DFT results

Cs2ZrI6 (Fm-3m)
functional: GGA-PBEsol
lattice parameter along the a axis: 11.53 Å
crystal density: 4.847 g cm⁻³
nearest-neighbor distance averaged over all atoms: 3.119 Å
experimental value: a = 11.613 Å (K2PtCl6 type)